## B2NP (Pmn21, #31)
r²SCAN results
frequency of the lowest Γ-point optical mode (negative values denote imaginary frequencies): 239.7 1/cm
directionally averaged lattice thermal conductivity κ_L at room temperature: 53.75 W/mK
direction-averaged lattice contribution to the thermal conductivity at room temperature with every element isotopically pure: 56.60 W/mK